* Sc2AsSe [No. 166], (11-20) surface plane, 9.5 Å thick: HISS (remark: doubtful: it includes the strain energy of another functional's geometry) surface formation energy 1.21 J/m2
* La4CoBi2 [I4/mmm], (100) surface, 7.4 Å film: SOGGA (remark: doubtful: it includes the strain energy of another functional's geometry) surface formation energy 0.87 J/m2
* Y5RuIr4 [No. 123], (110) surface plane, 7.2 Å thick: HSE (remark: doubtful: it includes the strain energy of another functional's geometry) surface formation energy 1.63 J/m2
* LaPdSn2 [No. 63], (001) surface plane, 4.6 Å thick: r2SCAN+SOC (remark: doubtful: it includes the strain energy of another functional's geometry) surface formation energy 0.89 J/m2